Calculations on neutral antisite germanium on the tin sublattice in SnGe6Si [R3] (32 atoms/cell) with LAK yield an average DOS within approximately ±0.4 eV of the Fermi level of 0.077 states/eV per atom.